Relaxed structures from a DFT study of W substituting for Si at the Σ11 (113)[1-10] symmetric tilt grain boundary in fluorite NiSi2

They can include metastable forms and reference structures, such as a clean host or a free molecule. Learned potentials proposed many of the starting structures, and made any amorphous part.

A periodic cell (Ni32Si63W), relaxed in r2SCAN:
96
Lattice="10.7722 0 0 0 10.7722 0 0 0 10.7722" pbc="T T T"
Si 9.388 1.239 1.237
Si 6.619 4 1.234
Si 9.508 4.122 1.238
Si 1.361 1.328 1.327
Si 4.121 1.342 1.342
Si 1.352 4.043 1.331
Si 4.026 4.031 1.342
Si 1.357 6.744 1.346
Si 4.031 6.741 1.343
Si 9.426 6.741 1.33
Si 6.712 6.75 1.328
Si 1.35 9.421 1.343
Si 4.049 9.438 1.341
Si 9.415 9.414 1.341
Si 6.725 9.512 1.341
Ni 0.093 2.672 2.674
Ni 5.287 2.747 2.749
W 8.126 2.742 2.74
Ni 2.686 5.396 2.691
Ni 8.055 5.48 2.672
Ni 0.007 8.072 2.692
Ni 5.369 8.074 2.691
Ni 8.132 10.676 2.749
Ni 2.684 10.758 2.693
Si 6.623 1.238 4.005
Si 1.352 1.331 4.045
Si 4.025 1.341 4.032
Si 1.353 4.039 4.041
Si 1.355 6.743 4.039
Si 4.028 6.742 4.039
Si 6.714 6.741 4.042
Si 9.424 6.737 4.04
Si 1.355 9.415 4.039
Si 4.032 9.421 4.028
Si 6.725 9.413 4.032
Si 9.508 1.241 4.126
Si 4.016 4.066 4.067
Si 6.623 4.121 4.125
Si 9.51 4.129 4.126
Si 9.451 9.404 4.066
Ni 2.686 2.69 5.397
Ni 0.035 5.419 5.422
Ni 5.345 5.435 5.435
Ni 2.692 8.079 5.39
Ni 8.076 8.072 5.396
Ni 0.048 10.73 5.435
Ni 5.353 10.74 5.404
Ni 8.058 2.673 5.48
Si 1.356 1.345 6.744
Si 4.033 1.343 6.738
Si 6.712 1.329 6.749
Si 9.429 1.331 6.74
Si 1.356 4.038 6.743
Si 4.027 4.039 6.742
Si 6.716 4.043 6.74
Si 9.425 4.04 6.741
Si 1.359 6.746 6.747
Si 6.729 6.744 6.744
Si 9.423 6.743 6.742
Si 4.029 9.417 6.747
Si 6.728 9.421 6.738
Si 9.422 9.415 6.743
Si 4.023 6.753 6.752
Si 1.366 9.41 6.753
Ni 2.69 -0.001 8.078
Ni 0.009 2.691 8.074
Ni 5.37 2.694 8.072
Ni 2.692 5.39 8.079
Ni 8.075 5.397 8.074
Ni 0.002 8.079 8.079
Ni 5.382 8.079 8.077
Ni 8.077 10.758 8.072
Si 1.351 1.343 9.421
Si 4.049 1.343 9.436
Si 9.415 1.341 9.412
Si 1.355 4.039 9.415
Si 4.033 4.028 9.42
Si 6.725 4.032 9.413
Si 9.451 4.067 9.403
Si 4.029 6.748 9.417
Si 6.727 6.741 9.419
Si 9.422 6.743 9.416
Si 1.366 6.753 9.41
Si 1.359 9.418 9.416
Si 4.029 9.419 9.416
Si 6.725 9.438 9.437
Si 9.412 9.42 9.419
Si 6.727 1.342 9.508
Ni 8.133 2.748 10.674
Ni 0.047 5.435 10.733
Ni 5.352 5.407 10.74
Ni 0.016 10.74 10.739
Ni 5.331 10.722 10.719
Ni 2.685 2.694 10.758
Ni 2.69 8.08 10.769
Ni 8.075 8.075 10.757

A periodic cell (Ni32Si63W), relaxed in r2SCAN:
96
Lattice="10.7722 0 0 0 10.7722 0 0 0 10.7722" pbc="T T T"
Si 1.345 1.347 1.346
Si 4.076 1.345 1.344
W 6.73 1.345 1.345
Si 9.385 1.35 1.347
Si 1.345 4.048 1.345
Si 6.73 4.002 1.346
Si 9.451 4.067 1.34
Si 1.344 6.732 1.345
Si 4.029 6.735 1.345
Si 6.731 6.733 1.345
Si 9.431 6.733 1.346
Si 1.343 9.42 1.345
Si 4.009 9.398 1.339
Si 6.73 9.47 1.347
Si 4.011 4.067 1.351
Si 9.451 9.399 1.351
Ni 0.006 2.696 2.693
Ni 2.672 5.407 2.701
Ni 8.08 5.393 2.694
Ni 0.018 8.06 2.702
Ni 5.383 8.074 2.693
Ni 2.683 10.771 2.693
Ni 5.306 2.772 2.771
Ni 8.159 10.697 2.776
Si 1.344 1.348 4.046
Si 6.73 1.348 4.004
Si 1.341 4.044 4.042
Si 9.421 4.038 4.037
Si 1.345 6.734 4.044
Si 4.033 6.738 4.041
Si 6.731 6.733 4.046
Si 9.427 6.728 4.042
Si 1.349 9.423 4.042
Si 4.04 9.43 4.036
Si 9.453 1.345 4.068
Si 4.01 1.351 4.066
Si 4.006 4.07 4.068
Si 6.726 4.067 4.066
Si 6.734 9.399 4.066
Si 9.456 9.396 4.071
Ni 5.382 0 5.394
Ni 2.67 2.703 5.404
Ni 8.079 2.696 5.394
Ni 0 5.389 5.387
Ni 5.373 5.406 5.403
Ni 2.689 8.078 5.387
Ni 8.086 8.06 5.404
Ni 0.018 10.764 5.405
Si 1.344 1.346 6.732
Si 4.028 1.348 6.732
Si 6.73 1.348 6.732
Si 9.431 1.348 6.732
Si 1.344 4.048 6.731
Si 4.033 4.043 6.735
Si 6.73 4.049 6.732
Si 9.427 4.045 6.728
Si 1.344 6.733 6.732
Si 4.03 6.732 6.73
Si 6.729 6.732 6.731
Si 9.43 6.734 6.732
Si 1.345 9.42 6.731
Si 4.034 9.422 6.728
Si 6.729 9.418 6.731
Si 9.426 9.423 6.736
Ni 0.018 2.703 8.059
Ni 5.382 2.696 8.07
Ni 2.689 5.388 8.077
Ni 8.086 5.407 8.059
Ni -0.001 8.078 8.076
Ni 5.374 8.058 8.058
Ni 2.67 10.763 8.058
Ni 8.078 10.771 8.071
Si 1.344 1.348 9.416
Si 4.009 1.342 9.396
Si 9.449 1.353 9.398
Si 1.348 4.044 9.422
Si 4.039 4.038 9.426
Si 6.734 4.068 9.398
Si 9.453 4.072 9.394
Si 1.343 6.733 9.417
Si 4.033 6.729 9.422
Si 6.73 6.734 9.418
Si 9.426 6.737 9.422
Si 1.339 9.422 9.422
Si 4.005 9.393 9.392
Si 6.724 9.398 9.397
Si 9.421 9.43 9.428
Si 6.729 1.347 9.461
Ni 8.154 2.775 10.693
Ni 5.302 10.691 10.688
Ni 0.004 0.001 10.77
Ni 2.684 2.695 10.77
Ni 0.017 5.406 10.761
Ni 5.381 5.395 10.77
Ni 2.669 8.06 10.761
Ni 8.078 8.074 10.771

A periodic cell (Ni42Si83W), relaxed in r2SCAN with the first 21 atoms held:
126
Lattice="5.7128 -6.3158 0 5.7128 6.3158 0 0 0 23.3645" pbc="T T T"
Si 3.197 -3.366 0
Si 7.006 -3.366 0
Si 5.135 -1.866 0
Si 8.944 -1.866 0
Ni 1.745 0.496 0
Ni 5.553 0.496 0
Ni 9.362 0.496 0
Si 5.102 2.95 0
Si 7.039 4.45 0
Si 3.672 -0.09 1.33
Si 7.48 -0.09 1.33
Si 11.289 -0.09 1.33
Ni 3.865 -2.356 1.942
Ni 7.674 -2.356 1.942
Ni 5.769 3.96 1.942
Ni 3.865 -2.356 21.422
Ni 7.674 -2.356 21.422
Ni 5.769 3.96 21.422
Si 3.672 -0.09 22.034
Si 7.48 -0.09 22.034
Si 11.289 -0.09 22.034
Si 1.856 1.622 2.091
Si 5.67 1.622 2.093
Si 9.482 1.622 2.092
Si 5.741 -2.879 3.068
Si 3.836 3.442 3.071
Si 7.646 3.438 3.071
Ni 5.691 -5.229 3.368
Ni 3.777 1.087 3.357
Ni 7.601 1.081 3.356
Si 3.803 -1.188 3.867
Si 7.616 -1.188 3.871
Si 5.711 5.129 3.866
Si 1.887 0.534 4.591
Si 5.696 0.536 4.567
Si 9.507 0.54 4.591
Ni 1.906 -1.72 5.152
Ni 5.709 -1.716 5.152
Ni 9.528 -1.712 5.162
Si 5.696 -4.027 5.376
Si 3.785 2.288 5.362
Si 7.609 2.285 5.362
Si 7.618 -2.297 6.333
Si 3.807 -2.289 6.352
Si 5.718 4.04 6.35
Ni 5.699 1.72 6.534
Ni 1.885 1.718 6.578
Ni 9.509 1.725 6.579
Si 1.904 -0.543 7.125
Si 5.704 -0.539 7.123
Si 9.524 -0.533 7.139
Si 7.593 1.145 7.806
Si 3.807 1.169 7.795
Si 5.697 -5.111 7.855
Ni 7.615 -1.126 8.343
Ni 3.799 -1.089 8.361
Ni 5.727 5.269 8.37
Si 5.651 2.893 8.621
Si 3.774 -3.456 8.689
Si 7.555 -3.438 8.669
Si 1.909 -1.741 9.565
Si 5.693 -1.574 9.583
Si 9.549 -1.611 9.597
Ni 3.723 2.345 9.69
Ni 7.502 2.281 9.717
Ni 5.688 -3.95 9.829
Si 0.174 0.105 10.405
Si 3.825 0.124 10.41
Si 7.719 0.079 10.372
Si 4.343 -4.461 11.684
Si 6.282 -2.706 11.683
Ni 2.023 -0.816 11.683
Ni 9.667 -0.488 11.685
Ni 5.792 -0.435 11.684
W 2.092 1.718 11.681
Si 6.093 1.898 11.687
Si 8.122 3.236 11.683
Si 4.076 3.347 11.684
Si 0.175 0.104 12.96
Si 3.822 0.124 12.958
Si 7.718 0.079 12.996
Ni 5.69 -3.951 13.536
Ni 7.502 2.28 13.65
Ni 3.722 2.344 13.677
Si 1.907 -1.743 13.8
Si 5.692 -1.577 13.783
Si 9.547 -1.615 13.771
Si 3.775 -3.459 14.676
Si 7.555 -3.438 14.698
Si 5.65 2.893 14.745
Ni 3.797 -1.093 15.003
Ni 7.613 -1.128 15.022
Ni 5.725 5.268 14.995
Si 5.699 -5.112 15.511
Si 7.595 1.142 15.56
Si 3.808 1.164 15.57
Si 1.904 -0.543 16.239
Si 5.704 -0.541 16.241
Si 9.522 -0.535 16.225
Ni 1.887 1.717 16.787
Ni 5.699 1.717 16.83
Ni 9.51 1.722 16.786
Si 3.806 -2.293 17.014
Si 7.618 -2.298 17.033
Si 5.719 4.037 17.016
Si 5.696 -4.028 17.989
Si 3.786 2.288 18.002
Si 7.609 2.285 18.001
Ni 1.907 -1.72 18.212
Ni 5.709 -1.717 18.211
Ni 9.53 -1.712 18.203
Si 1.889 0.533 18.775
Si 5.697 0.534 18.798
Si 9.509 0.539 18.774
Si 3.803 -1.188 19.497
Si 7.616 -1.187 19.493
Si 5.711 5.129 19.497
Ni 5.693 -5.229 19.999
Ni 3.779 1.086 20.008
Ni 7.602 1.082 20.008
Si 5.74 -2.879 20.296
Si 3.837 3.441 20.294
Si 7.646 3.437 20.294
Si 1.857 1.623 21.273
Si 5.67 1.623 21.27
Si 9.482 1.624 21.271

A periodic cell (Ni42Si83W), relaxed in r2SCAN with the first 21 atoms held:
126
Lattice="5.7128 -6.3158 0 5.7128 6.3158 0 0 0 23.3645" pbc="T T T"
Si 3.197 -3.366 0
Si 7.006 -3.366 0
Si 5.135 -1.866 0
Si 8.944 -1.866 0
Ni 1.745 0.496 0
Ni 5.553 0.496 0
Ni 9.362 0.496 0
Si 5.102 2.95 0
Si 7.039 4.45 0
Si 3.672 -0.09 1.33
Si 7.48 -0.09 1.33
Si 11.289 -0.09 1.33
Ni 3.865 -2.356 1.942
Ni 7.674 -2.356 1.942
Ni 5.769 3.96 1.942
Ni 3.865 -2.356 21.422
Ni 7.674 -2.356 21.422
Ni 5.769 3.96 21.422
Si 3.672 -0.09 22.034
Si 7.48 -0.09 22.034
Si 11.289 -0.09 22.034
Si 1.866 1.629 2.087
Si 5.672 1.628 2.081
Si 9.48 1.629 2.087
Si 5.742 -2.88 3.047
Si 3.837 3.44 3.049
Si 7.647 3.442 3.049
Ni 5.692 -5.225 3.339
Ni 3.792 1.093 3.346
Ni 7.592 1.095 3.346
Si 3.801 -1.174 3.841
Si 7.612 -1.173 3.841
Si 5.707 5.14 3.853
Si 1.888 0.546 4.554
Si 5.697 0.541 4.554
Si 9.508 0.545 4.553
Ni 1.908 -1.701 5.11
Ni 5.71 -1.71 5.103
Ni 9.513 -1.701 5.112
Si 5.698 -4.021 5.343
Si 3.793 2.306 5.338
Si 7.602 2.308 5.338
Si 3.811 -2.268 6.278
Si 7.61 -2.268 6.279
Si 5.712 4.043 6.295
Ni 1.885 1.73 6.516
Ni 5.698 1.736 6.528
Ni 9.511 1.73 6.514
Si 1.885 -0.529 7.093
Si 5.708 -0.517 7.06
Si 9.531 -0.526 7.094
Si 5.699 -5.16 7.82
Si 3.785 1.197 7.777
Si 7.616 1.197 7.775
Ni 3.831 -1.056 8.277
Ni 7.588 -1.053 8.277
Ni 5.71 5.204 8.255
Si 3.805 -3.391 8.54
Si 7.606 -3.388 8.541
Si 5.703 2.804 8.595
Si 1.971 -1.502 9.525
Si 9.444 -1.504 9.525
Ni 5.705 -3.855 9.649
Si 5.707 -1.531 9.584
Ni 7.702 2.35 9.699
Ni 3.708 2.351 9.699
Si 3.842 0.1 10.353
Si 7.573 0.098 10.355
W 5.707 4 10.762
Si 1.787 1.734 10.977
Si 9.625 1.735 10.976
Si 5.71 -2.929 11.685
Ni 2.012 -0.539 11.71
Ni 9.402 -0.537 11.709
Ni 5.706 -0.428 11.724
Si 3.491 3.366 11.753
Si 7.922 3.362 11.755
Si 5.704 1.922 12.263
Si 5.707 -6.308 12.79
Si 3.791 0.124 13.038
Si 7.623 0.125 13.037
Ni 5.703 -3.941 13.665
Ni 3.839 2.349 13.724
Ni 7.567 2.347 13.725
Si 1.909 -1.587 13.834
Si 5.707 -1.591 13.797
Si 9.506 -1.586 13.834
Si 3.805 -3.433 14.771
Si 7.601 -3.433 14.77
Si 5.704 2.928 14.809
Ni 5.709 5.257 15.043
Ni 3.825 -1.079 15.077
Ni 7.592 -1.081 15.077
Si 5.702 -5.126 15.557
Si 3.795 1.171 15.62
Si 7.608 1.17 15.621
Si 1.897 -0.525 16.266
Si 5.708 -0.522 16.293
Si 9.518 -0.525 16.266
Ni 1.886 1.722 16.858
Ni 5.699 1.741 16.863
Ni 9.512 1.722 16.859
Si 3.815 -2.287 17.064
Si 7.609 -2.289 17.064
Si 5.712 4.059 17.062
Si 5.699 -4.018 18.028
Si 3.789 2.303 18.033
Si 7.608 2.301 18.034
Ni 1.906 -1.705 18.238
Ni 9.518 -1.704 18.238
Ni 5.713 -1.709 18.256
Si 1.89 0.539 18.817
Si 5.699 0.538 18.82
Si 9.508 0.54 18.817
Si 3.803 -1.177 19.513
Si 7.614 -1.176 19.514
Si 5.708 5.139 19.512
Ni 5.693 -5.227 20.028
Ni 3.787 1.091 20.027
Ni 7.597 1.092 20.028
Si 5.742 -2.879 20.317
Si 3.837 3.442 20.312
Si 7.647 3.442 20.312
Si 1.864 1.628 21.281
Si 5.672 1.627 21.282
Si 9.482 1.629 21.281

A periodic cell (Ni42Si83W), relaxed in r2SCAN with the first 21 atoms held:
126
Lattice="5.7128 -6.3158 0 5.7128 6.3158 0 0 0 23.3645" pbc="T T T"
Si 3.197 -3.366 0
Si 7.006 -3.366 0
Si 5.135 -1.866 0
Si 8.944 -1.866 0
Ni 1.745 0.496 0
Ni 5.553 0.496 0
Ni 9.362 0.496 0
Si 5.102 2.95 0
Si 7.039 4.45 0
Si 3.672 -0.09 1.33
Si 7.48 -0.09 1.33
Si 11.289 -0.09 1.33
Ni 3.865 -2.356 1.942
Ni 7.674 -2.356 1.942
Ni 5.769 3.96 1.942
Ni 3.865 -2.356 21.422
Ni 7.674 -2.356 21.422
Ni 5.769 3.96 21.422
Si 3.672 -0.09 22.034
Si 7.48 -0.09 22.034
Si 11.289 -0.09 22.034
Si 1.867 1.628 2.085
Si 5.667 1.626 2.086
Si 9.48 1.627 2.088
Si 5.745 -2.874 3.058
Si 3.837 3.44 3.057
Si 7.647 3.442 3.053
Ni 5.699 -5.226 3.341
Ni 7.588 1.092 3.345
Ni 3.786 1.092 3.351
Si 3.811 -1.177 3.852
Si 7.613 -1.178 3.856
Si 5.708 5.139 3.855
Si 9.508 0.538 4.548
Si 5.694 0.542 4.568
Si 1.89 0.551 4.572
Ni 1.911 -1.702 5.121
Ni 5.722 -1.706 5.13
Ni 9.516 -1.706 5.126
Si 5.711 -4.016 5.342
Si 7.595 2.304 5.34
Si 3.787 2.301 5.351
Si 3.815 -2.271 6.303
Si 7.624 -2.276 6.335
Si 5.712 4.045 6.292
Ni 5.689 1.738 6.536
Ni 9.512 1.724 6.494
Ni 1.895 1.739 6.554
Si 1.901 -0.518 7.087
Si 5.726 -0.524 7.102
Si 9.51 -0.537 7.119
Si 7.62 1.154 7.741
Si 5.688 -5.124 7.791
Si 3.795 1.22 7.83
Ni 7.628 -1.094 8.336
Ni 3.824 -1.038 8.301
Ni 5.701 5.233 8.282
Si 3.77 -3.404 8.56
Si 5.632 2.922 8.608
Si 7.621 -3.421 8.67
Si 1.908 -1.594 9.485
Si 5.717 -1.604 9.579
Ni 7.551 2.346 9.606
Ni 5.638 -3.918 9.665
Si 9.567 -1.635 9.715
Ni 3.802 2.331 9.828
Si 5.725 -6.184 10.295
Si 7.671 0.133 10.342
Si 3.837 0.069 10.368
Si 5.718 1.904 11.152
Si 7.821 3.379 11.548
Ni 1.931 -0.501 11.602
Si 6.027 -2.977 11.678
Ni 5.769 -0.475 11.652
Ni 9.56 -0.316 11.651
Si 2.376 1.936 11.707
Si 9.651 1.915 12.209
W 5.723 4.038 12.652
Si 5.79 -6.1 12.947
Si 3.84 0.077 12.99
Si 7.629 0.101 12.982
Ni 3.709 2.304 13.59
Ni 7.718 2.332 13.633
Ni 5.631 -3.929 13.711
Si 9.313 -1.66 13.698
Si 2.009 -1.579 13.83
Si 5.71 -1.583 13.766
Si 7.597 -3.429 14.744
Si 5.663 2.78 14.745
Si 3.783 -3.406 14.832
Ni 3.816 -1.074 15.07
Ni 7.57 -1.075 15.057
Ni 5.671 5.25 15.063
Si 3.777 1.191 15.539
Si 5.69 -5.147 15.589
Si 7.618 1.179 15.557
Si 9.496 -0.551 16.238
Si 1.874 -0.537 16.258
Si 5.699 -0.525 16.281
Ni 1.883 1.718 16.832
Ni 5.702 1.732 16.809
Ni 9.499 1.717 16.855
Si 7.606 -2.289 17.047
Si 5.702 4.045 17.037
Si 3.805 -2.278 17.079
Si 5.697 -4.027 18.027
Si 3.791 2.294 18.005
Si 7.591 2.298 18.023
Ni 1.897 -1.705 18.238
Ni 5.709 -1.714 18.241
Ni 9.509 -1.714 18.232
Si 1.885 0.541 18.804
Si 5.699 0.54 18.794
Si 9.502 0.53 18.807
Si 3.799 -1.179 19.514
Si 7.61 -1.183 19.509
Si 5.699 5.134 19.502
Ni 5.688 -5.229 20.025
Ni 3.792 1.091 20.007
Ni 7.589 1.088 20.019
Si 5.741 -2.878 20.311
Si 3.836 3.439 20.303
Si 7.644 3.439 20.308
Si 1.865 1.626 21.274
Si 5.668 1.625 21.279
Si 9.476 1.627 21.276

A periodic cell (Ni42Si83W), relaxed in r2SCAN with the first 21 atoms held:
126
Lattice="5.7128 -6.3158 0 5.7128 6.3158 0 0 0 23.3645" pbc="T T T"
Si 3.197 -3.366 0
Si 7.006 -3.366 0
Si 5.135 -1.866 0
Si 8.944 -1.866 0
Ni 1.745 0.496 0
Ni 5.553 0.496 0
Ni 9.362 0.496 0
Si 5.102 2.95 0
Si 7.039 4.45 0
Si 3.672 -0.09 1.33
Si 7.48 -0.09 1.33
Si 11.289 -0.09 1.33
Ni 3.865 -2.356 1.942
Ni 7.674 -2.356 1.942
Ni 5.769 3.96 1.942
Ni 3.865 -2.356 21.422
Ni 7.674 -2.356 21.422
Ni 5.769 3.96 21.422
Si 3.672 -0.09 22.034
Si 7.48 -0.09 22.034
Si 11.289 -0.09 22.034
Si 1.859 1.624 2.092
Si 5.688 1.626 2.093
Si 9.486 1.624 2.094
Si 5.742 -2.887 3.06
Si 3.842 3.444 3.05
Si 7.653 3.432 3.059
Ni 3.795 1.086 3.335
Ni 5.689 -5.236 3.359
Ni 7.617 1.082 3.364
Si 3.82 -1.181 3.85
Si 7.631 -1.189 3.865
Si 5.729 5.125 3.867
Si 1.901 0.529 4.556
Si 5.706 0.525 4.555
Si 9.522 0.539 4.625
Ni 1.937 -1.727 5.129
Ni 5.721 -1.731 5.125
Ni 9.548 -1.711 5.132
Si 3.813 2.309 5.319
Si 5.696 -4.042 5.374
Si 7.636 2.279 5.374
Si 3.833 -2.298 6.319
Si 7.64 -2.249 6.331
Si 5.744 4.026 6.341
Ni 1.935 1.744 6.485
Ni 5.688 1.726 6.489
Ni 9.521 1.705 6.615
Si 1.955 -0.523 7.092
Si 5.729 -0.518 7.085
Si 9.57 -0.668 7.152
Si 5.902 -5.093 7.84
Si 3.811 1.182 7.768
Si 7.508 1.251 7.805
Ni 3.853 -1.077 8.326
Ni 7.588 -1.002 8.294
Ni 5.852 5.19 8.306
Si 3.719 -3.305 8.626
Si 7.659 -3.33 8.604
Si 5.61 2.887 8.666
W 9.666 0.658 9.281
Si 1.973 -1.648 9.609
Si 5.766 -1.515 9.607
Ni 5.706 -3.752 9.702
Ni 3.7 2.206 9.716
Ni 7.521 2.343 9.771
Si 3.853 0.044 10.388
Si 7.603 0.017 10.454
Si 5.598 5.575 10.6
Si 4.322 -4.37 11.542
Si 4.386 3.465 11.477
Si 2.431 1.903 11.607
Si 6.257 -2.897 11.705
Ni 1.963 -0.543 11.731
Si 6.196 1.878 11.724
Si 8.159 3.391 11.72
Ni 5.769 -0.484 11.755
Ni 9.477 -0.391 11.876
Si 5.778 -6.195 13.028
Si 3.845 0.106 13.021
Si 7.616 0.111 13.11
Ni 5.585 -3.96 13.614
Ni 3.746 2.399 13.551
Ni 7.519 2.365 13.662
Si 1.897 -1.617 13.813
Si 5.69 -1.629 13.806
Si 9.503 -1.619 13.794
Si 7.556 -3.43 14.7
Si 5.635 2.911 14.746
Si 3.733 -3.407 14.767
Ni 3.788 -1.056 15.057
Ni 7.578 -1.107 15.079
Ni 5.698 5.238 15.051
Si 5.669 -5.125 15.537
Si 3.779 1.22 15.502
Si 7.584 1.177 15.569
Si 1.881 -0.523 16.266
Si 5.678 -0.526 16.28
Si 9.496 -0.533 16.255
Ni 1.87 1.731 16.795
Ni 5.671 1.731 16.819
Ni 9.484 1.724 16.835
Si 5.698 4.038 17.049
Si 3.792 -2.279 17.05
Si 7.597 -2.291 17.056
Si 5.682 -4.021 18.007
Si 3.768 2.298 18.003
Si 7.578 2.297 18.017
Ni 1.891 -1.711 18.233
Ni 5.694 -1.718 18.242
Ni 9.508 -1.71 18.23
Si 1.877 0.544 18.779
Si 5.68 0.539 18.789
Si 9.492 0.539 18.8
Si 3.79 -1.18 19.508
Si 7.602 -1.182 19.503
Si 5.697 5.136 19.505
Ni 5.684 -5.227 20.011
Ni 3.771 1.091 20.009
Ni 7.578 1.087 20.016
Si 5.738 -2.882 20.308
Si 3.834 3.437 20.304
Si 7.642 3.437 20.306
Si 1.855 1.626 21.274
Si 5.658 1.626 21.274
Si 9.472 1.625 21.271

A periodic cell (Ni42Si83W), relaxed in r2SCAN with the first 21 atoms held:
126
Lattice="5.7128 -6.3158 0 5.7128 6.3158 0 0 0 23.3645" pbc="T T T"
Si 3.197 -3.366 0
Si 7.006 -3.366 0
Si 5.135 -1.866 0
Si 8.944 -1.866 0
Ni 1.745 0.496 0
Ni 5.553 0.496 0
Ni 9.362 0.496 0
Si 5.102 2.95 0
Si 7.039 4.45 0
Si 3.672 -0.09 1.33
Si 7.48 -0.09 1.33
Si 11.289 -0.09 1.33
Ni 3.865 -2.356 1.942
Ni 7.674 -2.356 1.942
Ni 5.769 3.96 1.942
Ni 3.865 -2.356 21.422
Ni 7.674 -2.356 21.422
Ni 5.769 3.96 21.422
Si 3.672 -0.09 22.034
Si 7.48 -0.09 22.034
Si 11.289 -0.09 22.034
Si 1.869 1.631 2.088
Si 5.678 1.627 2.091
Si 9.497 1.627 2.091
Si 7.651 3.426 3.037
Si 5.75 -2.871 3.06
Si 3.838 3.446 3.058
Ni 3.79 1.097 3.349
Ni 7.613 1.074 3.337
Ni 5.71 -5.216 3.361
Si 5.726 5.142 3.848
Si 3.826 -1.176 3.85
Si 7.634 -1.196 3.883
Si 1.905 0.538 4.581
Si 5.713 0.542 4.553
Si 9.522 0.542 4.57
Ni 1.929 -1.735 5.095
Ni 5.731 -1.7 5.115
Ni 9.551 -1.703 5.119
Si 7.633 2.291 5.321
Si 5.744 -4.003 5.382
Si 3.803 2.306 5.36
Si 3.84 -2.279 6.308
Si 5.737 4.056 6.308
Si 7.647 -2.301 6.379
Ni 1.923 1.709 6.543
Ni 5.754 1.74 6.496
Ni 9.513 1.742 6.521
Si 1.941 -0.567 7.016
Si 5.766 -0.54 7.103
Si 9.543 -0.521 7.1
Si 5.695 -5.022 7.807
Si 7.626 1.18 7.784
Si 3.898 1.25 7.753
Ni 3.89 -1.133 8.294
Ni 7.66 -1.041 8.333
Ni 5.718 5.264 8.288
Si 3.795 -3.463 8.632
Si 5.702 2.921 8.58
W 1.999 0.57 9.281
Si 5.809 -1.68 9.548
Si 1.944 -1.827 9.576
Si 9.538 -1.581 9.569
Ni 7.526 2.273 9.739
Ni 3.783 2.474 9.664
Ni 5.615 -3.98 9.829
Si 7.702 0.047 10.374
Si 11.333 0.052 10.429
Si 4.015 -0.164 10.481
Si 2.301 1.988 11.405
Si 4.336 -4.447 11.737
Si 6.229 -2.836 11.698
Ni 5.844 -0.469 11.744
Si 6.198 1.878 11.668
Si 8.181 3.334 11.7
Si 4.291 3.38 11.67
Ni 2.007 -0.558 11.79
Ni 9.589 -0.505 11.752
Si 0.074 0.08 13.06
Si 3.867 0.076 13.051
Si 7.699 0.108 13.05
Ni 5.63 -3.955 13.636
Ni 3.638 2.323 13.585
Ni 7.479 2.359 13.643
Si 9.502 -1.657 13.792
Si 1.891 -1.644 13.813
Si 5.706 -1.609 13.817
Si 3.727 -3.444 14.742
Si 5.588 2.87 14.728
Si 7.533 -3.425 14.774
Ni 3.789 -1.109 15.066
Ni 7.601 -1.081 15.059
Ni 5.672 5.21 15.056
Si 3.742 1.171 15.527
Si 5.67 -5.145 15.553
Si 7.565 1.185 15.555
Si 1.871 -0.549 16.263
Si 5.686 -0.541 16.274
Si 9.489 -0.536 16.275
Ni 1.855 1.706 16.834
Ni 5.644 1.715 16.81
Ni 9.473 1.716 16.822
Si 5.687 4.017 17.048
Si 3.791 -2.298 17.056
Si 7.598 -2.296 17.055
Si 5.665 -4.03 18.017
Si 3.758 2.283 18.02
Si 7.562 2.288 18.003
Ni 1.884 -1.724 18.234
Ni 5.7 -1.722 18.238
Ni 9.503 -1.726 18.236
Si 1.869 0.527 18.802
Si 5.671 0.533 18.791
Si 9.487 0.529 18.793
Si 3.788 -1.187 19.505
Si 7.598 -1.185 19.508
Si 5.692 5.128 19.505
Ni 5.67 -5.233 20.017
Ni 3.768 1.081 20.021
Ni 7.575 1.085 20.005
Si 5.737 -2.885 20.309
Si 3.832 3.429 20.309
Si 7.64 3.431 20.307
Si 1.848 1.624 21.274
Si 5.659 1.625 21.274
Si 9.463 1.624 21.273
